Calculated properties

According to scalar-relativistic CCSD(T), the H–Os pair (neutral atoms, isolated) (lowest electronic state found, head-on collision, by centre-of-mass energy) (remark: not checked against measurements) has a closest-approach distance at 300 eV of 0.3718 Å and a closest-approach distance at 1000 eV of 0.2237 Å. According to scalar-relativistic Hartree-Fock, the K–Mn pair (neutral atoms, isolated) (lowest electronic state found, head-on collision, by centre-of-mass energy) (remark: not checked against measurements) has a closest-approach distance at 1000 eV of 0.4882 Å and a closest-approach distance at 3000 eV of 0.3265 Å.